At the vdW-DF-cx level, Al₂PtIr (Cmmm, #65) shows a volume of 14.0 Å3/atom. According to GGA-PBEsol, Ga₂SSeTe (Cm, #8) has a CBM effective mass of 0.15 m₀. According to r²SCAN, RuK₂O₂F (P3̄m1, #164) has a magnetic moment per atom of 0.17 Bohr magnetons per atom. According to LAK, InCuFeTi (F4̄3m, #216) (remark: not the ground state; doubtful) has an E_f of -0.01 eV/atom. According to r2SCAN+SOC, Ga₂AgAsSe₂ (I4̄m2, #119) (remark: doubtful: the gap is so narrow that the bands may be inverted) has a direction-averaged hole mass m_h (harmonic mean) of 0.113 m₀. According to HSE06, AlGa₂HgBa (I4̄m2, #119) has a calculated energy band gap of 0.00 eV. At the GGA-PBEsol level, Pt4Pd3Al (I4/mmm) shows a volume of 14.6 Å3/atom. At the B1WC level, magnesium carbonate (MgCO₃) (P321, #150) (-2% uniaxial strain along [0001]) shows a calculated energy band gap of 6.67 eV. According to PET-MAD-S 1.6 (machine-learned potential), CuAuSr₂ (Amm2, #38) has a VRH shear modulus G of 17.75 GPa, a VRH Young's modulus of 45.80 GPa, a Hill-averaged Poisson ratio of 0.290, a polycrystalline longitudinal elastic wave velocity v_l of 3.089 km s⁻¹, a transverse elastic wave velocity in the polycrystal of 1.680 km s⁻¹ and a Debye temperature from elastic wave velocities of 182.1 K. According to r2SCAN+D3(BJ), Zn₃BeS₄ (P4̄m2, #115) has a direction-averaged hole mass m_h (harmonic mean) of 0.446 m₀. According to SevenNet-l3i5 (machine-learned potential), InZnSc₂ (P4/mmm, #123) has a VRH shear modulus G of 17.38 GPa, a VRH Young's modulus of 47.71 GPa, a C11 of 86.74 GPa, a C12 of 52.94 GPa, a C13 of 58.14 GPa and a C33 of 62.39 GPa. According to r²SCAN, Ta2W (I4/mmm) has a volume of 17.2 Å3/atom.